Mg7MnO8 [P4/mmm] by PBEsol -> optical reflectivity at a wavelength of 589 nm 9.480 %, refractive index at 589 nm 1.890, extinction coefficient at 589 nm 0.002, refractive index at 193 nm 2.005, extinction coefficient at 193 nm 0.491
ordered GaP0.75Sb0.25 [I-42m] by HSE06 (remark: doubtful: the k-mesh, or the interpolation on it, may be too coarse) -> optical reflectivity at a wavelength of 589 nm 30.02 %, refractive index at 589 nm 3.423, extinction coefficient at 589 nm 0.052